Simulation summary

formula; case; theory; remark; result
(101) face of low cristobalite (SiO₂) bearing 4.9 F atoms per nm²; etch step (*O)3SiF + HF(g) + HF(g) → (*O)2SiF2 + *OH + HF(g) (HF breaking the Si-O back bond, with a second HF as the proton's relay), 1.63 nm² cell; HSE06-D3(BJ)//r²SCAN+rVV10 with a ωB97M-V cluster correction; r2SCAN+rVV10 missed its lab check on barriers; "reaction barrier measured from the adsorbed initial state 1.07 eV; relative TS energy (separated reactants = 0) 0.49 eV; Ea,rev (from adsorbed products) 0.66 eV"
mono-H-terminated Si(100)-(2×1) (one H bonded to each dimer atom); etch step (*Si)2(*SiH)Si(OH) + H2O(g) + H2O(g) → (*Si)(*SiH)Si(OH)2 + *SiH + H2O(g) (H2O breaking the Si-Si back bond, with a second H2O as the proton's relay), 1.18 nm² cell; RPBE//r²SCAN+rVV10; r2SCAN+rVV10 missed its lab check on barriers; "reaction barrier with respect to the adsorbed reactant 1.87 eV; transition-state energy vs. reactants at infinite separation 1.72 eV; reverse activation barrier relative to the adsorbed products 1.46 eV"